formula  space group  case  theory  calculated bandgap energy [eV]
In2ClI  Amm2  +2.4% biaxial strain in the (001) plane  HSE06 hybrid DFT  1.7